First-principles data

We ran SevenNet-l3i5 (machine-learned potential) on ZrNbN2 (P-6, no. 174) and found that its formation energy is -1.3 eV per atom.
We ran PBE on Co3Cu2Si (P4332, no. 212) and found that its largest spin moment on one atom is 1.230 μB.
When ZrTi2VSi8 (Pmm2, no. 25) is calculated with LDA, the volume is 14 Å³ per atom.
We ran LDA on CdCu3S4 (P4mm, no. 99) (constrained to the CdSn3S4 lattice) and found that its calculated band gap is 0.0 eV.
We ran MACE-MPA-0 (machine-learned potential) on BiRuO3 (R3c, no. 161) (biaxial ε∥ = +2%, (11-20) plane) and found that its volume is 13 Å³ per atom.
When Ti6GaAlC2 (P4/mmm) is calculated with MACE-MPA-0 (machine-learned potential), the elastic constant C44 is 84.14 GPa.
When VRuSi (F-43m, no. 216) is calculated with LDA, the bulk modulus is 200 GPa.
When Co4HfZrSi4 (P4/mmm) (+2.4% uniaxial strain along [110]) is calculated with r²SCAN+rVV10, the density of states within about 0.2 eV of the Fermi level is 0.515 states/eV per atom.
When A15 Nb3Pt (biaxial ε∥ = -1.5%, (111) plane) is calculated with PBE, the density of states within about 0.2 eV of the Fermi level is 1.210 states/eV per atom.
We ran PBEsol on Ti4Al2CN (P-3m1, no. 164) (-1.5% [1-100] uniaxial strain) and found that its mean transverse strain is 0.300 %.
When argutite (germanium dioxide) is calculated with SCAN, the calculated band gap is 2.1 eV. Experimentally, it has a band gap of 4.68 eV (rutile).
When Te3MoO12 (P4/m, no. 83) is calculated with PBE (remark: doubtful), the hole mass (harmonic mean over directions) is 1.642 m_e.
When FeNi2 (I4/mmm) is calculated with PBE, the density is 8.594 g/cm³, the mean distance to the nearest neighbour is 2.504 Å, the lattice constant a is 2.513 Å, the lattice constant c is 10.60 Å and the shortest distance from Ni to another atom is 2.504 Å. When FeNi2 (awaruite, Pm-3m) is measured, the density is 8.1 g/cm³ (natural mineral, specific gravity, minor Co, S and SiO2).
When In2Si2O7 (indium disilicate) (C2/m, no. 12) (-1.2% [100] uniaxial strain) is calculated with PBEsol, the calculated smallest direct gap is 2.857 eV.
We ran PW91 on Gd2CuO4 (gadolinium cuprate) (I4/mmm, no. 139) (constrained to the Pr2CuO4 lattice) and found that its magnetic moment is 2.0 μB per atom.
We ran GFN1-xTB (tight binding) on ordered WS0.25Se1.75 (P3m1, no. 156) and found that its volume is 19 Å³ per atom.
We ran PBE on CuCo7 (P4/mmm, no. 123) and found that its density of states within about 0.2 eV of the Fermi level is 1.129 states/eV per atom, its spin polarisation near the Fermi level is -73.24 % and its largest spin moment on one atom is 1.664 μB.
When Sn3Ge3As8 (R-3m) is calculated with MACE-MPA-0 (machine-learned potential), the lowest optical phonon at the zone centre (negative if imaginary) is -36.34 cm⁻¹.
We ran MACE-MPA-0 (machine-learned potential) on HfTi2ZrO8 (Pmm2, no. 25) and found that its formation energy is -3.4 eV per atom.
When Li2CuAs (Fm-3m, no. 225) (constrained to the Li2CuSb lattice) is calculated with r2SCAN, the density of states within about 0.2 eV of the Fermi level is 0.296 states/eV per atom and the mean Fermi velocity is 5.054 10⁵ m/s.
When CoF2 (P42/mnm) (+1.6% biaxial strain in the (001) plane) is calculated with PBEsol, the strain normal to the (001) plane is -1.481 %.
We ran rigid-ion Morse (force field) on ordered Mg0.5Zn0.5O (P3m1, no. 156) (biaxial ε∥ = -1%, (0001) plane) and found that its lowest optical phonon at the zone centre (negative if imaginary) is 127.6 cm⁻¹.
When FePtNi (P3m1, no. 156) (biaxial ε∥ = -2%, (0001) plane) is calculated with PBEsol, the strain normal to the (0001) plane is 1.376 %.
When ordered Sc0.5Al0.5N (R-3m, no. 166) (+1% [11-20] uniaxial strain) is calculated with PBEsol (remark: doubtful), the electron effective mass is 0.35 electron masses.
When germanium-IV (-3% equibiaxial strain in (111), other strain components zero) is calculated with PET-OMat-S (machine-learned potential), the energy relative to the unstrained cell is 18.03 meV/atom and the mean in-plane stress, positive in tension is -4.808 GPa.
We ran AM05 on MnVP2 (Pmn21) (-2% uniaxial strain along [100]) and found that its volume is 12 Å³ per atom.
When Tl2ClI (R-3m) (on the lattice of K2ClI) is calculated with LDA, the lowest optical phonon at the zone centre (negative if imaginary) is 39.55 cm⁻¹.
We ran PET-MAD-S 1.6 (machine-learned potential) on La3Ni4Si4 (Immm, no. 71) (biaxial ε∥ = -0.5%, (001) plane) and found that its energy relative to the unstrained cell is 0.397 meV/atom and its mean in-plane stress, positive in tension is -0.692 GPa.
When ScB7N8 (Amm2) is calculated with LDA, the hole mass (harmonic mean over directions) is 4.904 m_e.
When a free-standing 2D crystal of PbHgSe2 (-0.75% equibiaxial in-plane strain) is calculated with r2SCAN (remark: without LO-TO splitting), the highest zone-center phonon is 167 cm⁻¹.
When Cd2Zn3S3Se2 (R3m, no. 160) is calculated with PBE+D3, the hole mass (harmonic mean over directions) is 0.355 m_e.
When ordered CGe0.5Si0.5 (C2/m, no. 12) is calculated with r2SCAN, the mean distance from the C site to its 4 nearest neighbours is 1.773 Å.